Calculated properties

1. Y3Te2S2(001) (C2/m), 7.2 Å film: r²SCAN work function 4.07 eV
2. Ta3C2(0001) (R-3c), 9.9 Å film: TM work function 4.98 eV
3. Ir2Ni, (001) surface slab, about 12 Å thick ({110} on the underlying cubic axes): r2SCAN-L work function 4.60 eV
4. Fe3Al, (10-10) surface slab, about 9 Å thick ({10-10} on the underlying hexagonal axes): GGA-PBEsol work function 4.65 eV
5. Zr2WGe2(100) (P4/mbm), 6.8 Å film: HSE work function 4.01 eV
6. PdHg(001) (P213), 13.0 Å film: HSE work function 4.40 eV
7. Ti3Mo3Al2(10-10) (R32), 4.1 Å film: GGA-PBEsol work function 4.01 eV
8. Mg2Rh(001) (Cmcm), 13.4 Å film: GGA-PBEsol work function 3.52 eV
9. Ni2AgSn (Ama2), (100) surface, 6.6 Å film: DFT-LDA work function 4.90 eV
10. Hf2TaSe6, neutral vacant Se site (next to 3 Hf) in a sheet, 27-atom cell: r2SCAN+SOC (remark: doubtful) work function 4.97 eV
11. W3Te4, (10-11) film, about 14 Å thick: r²SCAN work function 4.85 eV
12. Sc2Ni2Zn(010) (Immm), 7.7 Å film: GGA-PBEsol work function 4.01 eV
13. SrY4In5(110) (P4/mmm), 5.3 Å film: r²SCAN work function 3.41 eV
14. AuAgSb(110) (F-43m), 18.2 Å film: optB88-vdW work function 4.88 eV
15. LaZnAl (C2/m), (100) surface, 7.6 Å film: r²SCAN work function 4.06 eV
16. CaMg3Zn(010) (P21/m), 8.5 Å film: GGA-PBEsol work function 3.39 eV